Simulation summary

Li2TiCl6 (P-31m) by DFT-HSE06 => theoretical min. direct gap 3.12 eV
NaSnN (P63mc) by DFT-HSE06 => theoretical min. direct gap 2.17 eV
CaSn2(BO3)2 (P-3) by DFT-r2SCAN => theoretical min. direct gap 3.62 eV
GdF3 (Fm-3m) by DFT-r2SCAN => theoretical min. direct gap 4.86 eV; vs measured: GdF3 (Pnma): band gap = 11.0 eV (film)
AgMoO2(AsO4) (Pca2_1) by r2SCANh => theoretical min. direct gap 2.75 eV, ρ_calc 4.99 g/cm^3
SrTlAs (Pnma) by DFT-HSE06 => theoretical min. direct gap 0.80 eV
defect chalcopyrite ZnGa2Se4 by DFT-HSE06 => theoretical min. direct gap 2.57 eV; vs measured: band gap = 2.2 eV (defect chalcopyrite, 298 K, approximate)
Sc2Ti2O7 (C2/m) by DFT-HSE06 => theoretical min. direct gap 3.81 eV
ZrI2 (Pmn2_1) by DFT-HSE06 => theoretical min. direct gap 0.73 eV; vs measured: band gap = 0.1 eV (β (WTe2 type), approximate, electrical)
LiSr2MnH6 (Fm-3m) by DFT-HSE06 => theoretical min. direct gap 3.40 eV
YBi2O4Br (P4/mmm) by DFT-HSE06 => theoretical min. direct gap 2.76 eV
SmSbO4 (P2_1/c) by DFT-HSE06 (remark: 4f levels left out) => theoretical min. direct gap 4.28 eV
CaZn2As2 (P-3m1) by DFT-HSE06 => theoretical min. direct gap 1.29 eV
SrCa(O2)2 (I4_1/amd) by DFT-HSE06 => theoretical min. direct gap 4.68 eV, ρ_calc 4.06 g/cm^3
Ca2MgN2 (Cmc2_1) by DFT-HSE06 => theoretical min. direct gap 2.54 eV
ZnBe2I4Br2 (I-42d) by r2SCAN+rVV10 => theoretical min. direct gap 4.11 eV